[transition-state theory on ωB97M-V//r²SCAN+rVV10] amorphous SiO2 with 4.1 OH per nm², reaction O-[C5H13O2Si]* + Mo(NtBu)2(NMe2)2 → O-Mo(NtBu)2(NMe2)* + [C5H13O2Si]NMe2 (Mo(NtBu)2(NMe2)2 = bis(tert-butylimido)bis(dimethylamido)molybdenum) at a full inhibitor layer of trimethoxy(propyl)silane (bound by Si(nPr)(OMe)3 + H* → SiC5H13O2* + CH4O; 2.8 per nm²), 1.45 nm² cell, gas at 10 Pa (remark: not checked against measurements; from a constrained structure, not a true saddle; one patch of a glass that a learned potential made; the final products' energy is unknown; the slab has a lower form; with estimated vibrations): log10(r_net / s⁻¹) per site at 150 °C, competing reactions neglected = -51.6, log10(r_net / s⁻¹) per site at 250 °C, competing reactions neglected = -43.3, log10(r_net / s⁻¹) per site at 350 °C, competing reactions neglected = -37.6